DFT results

La2Co3CuAs4 in P-4m2; DFT-r2SCAN; unit-cell edge length a 4.233 Å; unit-cell parameter c 9.595 Å
Y6Si2SbTe3 in P-1; DFT-r2SCAN; unit-cell edge length a 4.278 Å; b-axis length 8.690 Å; unit-cell parameter c 9.664 Å
calcium copper oxide (CaCu2O3) in Pmmn, no. 59, point defect Zr(Ca), 1 in 8; DFT-r2SCAN; unit-cell edge length a 4.242 Å; b-axis length 9.753 Å; unit-cell parameter c 3.526 Å; average distance from the dopant site to its 6 nearest neighbors 2.129 Å; volumetric strain based on volume per atom 0.012 %
intermetallic Pd3In in Pm-3m, no. 221, point defect Mn(In), 1 in 8; DFT-PBEsol; unit-cell edge length a 3.955 Å; average distance from the dopant site to its 12 nearest neighbors 2.757 Å; volumetric strain based on volume per atom -1.113 %
TaWMo4Al2 in R-3m, Zr substituting for Ta, 1 in 4; DFT-r2SCAN; unit-cell edge length a 4.465 Å; unit-cell parameter c 21.90 Å; average distance from the dopant site to its 8 nearest neighbors 2.799 Å; volumetric strain based on volume per atom 0.617 %
manganese iron silicide (MnFe2Si) in Fm-3m, no. 225, point defect Co(Fe), 1 in 16; DFT-PBEsol; unit-cell edge length a 5.522 Å; average distance from the dopant site to its 8 nearest neighbors 2.388 Å; volumetric strain based on volume per atom 0.108 %
D03 Fe3Ga, point defect Sc(Ga), 25% Sc; DFT-r2SCAN; unit-cell edge length a 5.861 Å; average distance from the dopant site to its 8 nearest neighbors 2.580 Å; volumetric strain based on volume per atom 3.431 %
intermetallic Ta2RuCo3 in P63/mmc, no. 194; DFT-PBEsol; unit-cell edge length a 4.748 Å; unit-cell parameter c 7.943 Å
indium telluride (InTe) in Fm-3m, no. 225, point defect Na(In), 1 in 16; DFT-r2SCAN; unit-cell edge length a 6.224 Å; average distance from the dopant site to its 6 nearest neighbors 3.138 Å; volumetric strain based on volume per atom -0.313 %
HfTi4S4Se6 in P3m1, Sb substituting for Ti (site 2 of 4), 6.25% Sb; r²SCAN+D3(BJ); unit-cell edge length a 3.558 Å; unit-cell parameter c 29.69 Å; average distance from the dopant site to its 6 nearest neighbors 2.660 Å; volumetric strain based on volume per atom 1.524 %
InAlPSb in Pmm2, no. 25, point defect Pb(In) (site 3 of 3), 1 in 6; DFT-r2SCAN; unit-cell edge length a 4.284 Å; b-axis length 4.258 Å; unit-cell parameter c 18.20 Å; average distance from the dopant site to its 4 nearest neighbors 2.836 Å; volumetric strain based on volume per atom 1.700 %
MgCd3SeTe3 in Pmm2; DFT-r2SCAN; unit-cell edge length a 4.549 Å; b-axis length 4.559 Å; unit-cell parameter c 12.72 Å
Ba4Au3Zn in Pmm2, Ga substituting for Zn, 1 in 4; DFT-r2SCAN; unit-cell edge length a 4.574 Å; b-axis length 4.888 Å; unit-cell parameter c 12.25 Å; average distance from the dopant site to its 2 nearest neighbors 2.896 Å; volumetric strain based on volume per atom -0.049 %
AgC2N2H4S in P-1; DFT-PBEsol; unit-cell edge length a 6.004 Å; b-axis length 6.282 Å; unit-cell parameter c 7.069 Å
NbSi7C8 in P-4m2, no. 115; DFT-r2SCAN; unit-cell edge length a 6.250 Å; unit-cell parameter c 4.443 Å
intermetallic W7Mo5 in Cmmm, no. 65; DFT-r2SCAN; unit-cell edge length a 6.328 Å; b-axis length 18.93 Å; unit-cell parameter c 3.164 Å